First-principles data

V7B4C4 (Immm) | r²SCAN | elastic constant C11 618 GPa | elastic constant C12 170 GPa | elastic constant C13 123 GPa | elastic constant C22 545 GPa | elastic constant C23 160 GPa | elastic constant C33 624 GPa
MgNiCoF6 (P-31c) | r²SCAN+U | elastic constant C11 185 GPa | elastic constant C12 88.2 GPa | elastic constant C13 85.3 GPa | elastic constant C33 129 GPa | elastic constant C44 65.1 GPa | elastic constant C15 -0.7 GPa